Simulation summary

| Crystal | Case | Theory | Remark | ¹⁷O quadrupole coupling constant (C_Q) [MHz] |
|---|---|---|---|---|
| amorphous InGaZnO₄ cooled from the melt at 270 K/ps | O atom (bonded to 2 In, 1 Ga and 1 Zn; 3.93 Å from the defect) at interstitial H (charge -1; as H on metal; nearest metals In at 1.7 Å, Zn at 3.0 Å, Ga at 3.2 Å, Zn at 3.4 Å and Zn at 3.5 Å) | LAK on r2SCAN geometries | such values missed their lab check; a learned potential made the glass; usually not the lowest form at this charge | 1.63 |